Computed values

When SrRuO4F in C2/m, No. 12 is calculated with PBEsol, the minimum optical phonon frequency ω_min at the Γ point (imaginary modes negative) is 26.60 1/cm.

We ran PBEsol on the hafnium vanadium titanium nitride HfVTi2N4 in Pmm2, No. 25 and found that its minimum optical phonon frequency ω_min at the Γ point (imaginary modes negative) is 195.0 1/cm, its λep is 0.475 and its electronic MFP λe (T = 300 K) is 3.551 nm.